Simulation summary

| formula | symmetry | system | method | remark | result |
|---|---|---|---|---|---|
| wolframite-type indium orthotantalate | - | (010)-oriented surface, 17.4 Å slab | HSE06@PBE | - | ionization potential 8.26 eV |
| delta′-niobium mononitride | P6₃/mmc | vanadium atom occupying a Nb lattice site, 1 in every 18 substituted | DFT-PBE | - | density of states within about 0.4 eV of the Fermi level 0.225 states/eV per atom |
| titanium orthosilicate | I-4m2 | neutral Ti interstitial, 24-atom supercell, -1.5% in-plane biaxial strain, (001)-oriented in the ordered crystal's frame, pure-element reservoirs | PET-OMat-S (machine-learned potential) | - | formation energy 2.83 eV |
| Pt2SeTe3 | Cm | (010) surface, 4.0 Å film | DFT-PBEsol | - | mean distance to the nearest neighbour 2.520 Å; distance between the film's outermost nuclei 3.341 Å; shortest distance between two atoms 2.446 Å |
| Ag1 Au1 In2 O4 | P-6m2 | (11-20)-oriented surface, 6.6 Å slab | DFT-PBEsol | - | surface energy 0.90 J/m2 |
| Sb4S3Te3 | - | Bi substituting for Te (site 1 of 3) in a sheet, 1 in 6 | DFT-PBEsol | doubtful | work function 5.58 eV |
| HfSeTe | P3m1 | - | DFT-PBE | - | density of states at the Fermi level 0.216 states/eV per atom; mean Fermi velocity 3.551 10⁵ m/s |
| Ge2 Si1 Sn1 | P3m1 | (11-20)-oriented surface, H-terminated 4.1 Å slab | DFT-PBEsol | - | distance between the film's outermost nuclei other than H 2.185 Å; shortest distance between two atoms other than H 2.386 Å |
| Nb3 W1 | Fm-3m | - | PW91 | - | density of states within about 0.2 eV of the Fermi level 1.093 states/eV per atom; mean Fermi velocity 5.722 10⁵ m/s |
| tetragonal molybdenum monoboride | - | (110)-oriented surface, 5.5 Å slab | DFT (r2SCAN) | - | density of states within about 0.4 eV of the Fermi level 0.491 states/eV per atom |
| F4 Mn1 Ni1 | Cmmm | neutral missing Mn atom, 24-atom simulation cell | PBE+U | - | net spin moment of the cell 5 μB; largest spin moment on one atom 4.601 μB |
| Ge3 La1 Rh1 | I4mm | (100)-oriented surface, 8.8 Å slab | WC | - | surface energy 1.15 J/m2 |